DFT results

According to LAK on r2SCAN geometries, an O atom (bonded to 1 Ga and 2 Zn; 3.75 Å from the defect) at an O vacancy holding two H (charge +2; as one H on metal and a hydroxyl; the missing O was bonded to 1 Ga and 2 Zn; nearest metals Ga at 1.8 Å, Zn at 2.5 Å, Zn at 2.8 Å, In at 3.1 Å and Ga at 3.7 Å) in a-InGaZnO₄ (low density, 4.75 g/cc) (remark: such values missed their lab check; a learned potential made the glass) has a nuclear quadrupole coupling constant C_Q of ¹⁷O of 4.07 MHz.